{"compound": "a shorted capacitor of polar (Pca21) Hf0.5Zr0.5O2 (111) between Ir(111) electrodes", "system": "6 cation planes thick, ordered alloy, fcc Ir strained to fit the film, abrupt single-domain model, polarization counted from cubic fluorite, with 1 O added for each outermost cation at its top interface, polarized away from the top interface, at the interface that the polarization points away from", "method": "r²SCAN+rVV10", "remark": "not checked against measurements", "areal density of contacts from the film's O to the electrode's Ir [per nm²]": 28.7, "shortest length of contacts from the film's O to the electrode's Ir [Å]": 1.97, "mean length of contacts from the film's O to the electrode's Ir [Å]": 2.06, "areal density of contacts from the film's Hf to the electrode's Ir [per nm²]": 2.2, "shortest length of contacts from the film's Hf to the electrode's Ir [Å]": 3.60, "mean length of contacts from the film's Hf to the electrode's Ir [Å]": 3.60}